First-principles data

TiNb2Pb in #131; HISS; lowest optical phonon at the zone centre (negative if imaginary): 64.84 cm⁻¹
RbMg4PAs2 in #123; MACE-MPA-0 (machine-learned potential); volume: 25.5 Å³/atom